Computed values

- AuHfTiO5 (space group Cmmm): r²SCAN+U computed smallest valence-to-conduction band separation at the same k-point 0.48 eV